Computed values

- AgAuCu₄I₄Br₄ (Imm2, no. 44): BLYP (remark: doubtful: it includes the strain energy of another functional's geometry) mixing energy relative to AgCu₂I₂Br₂ and AuCu₂I₂Br₂ in the Cmm2 structure -0.509 meV per atom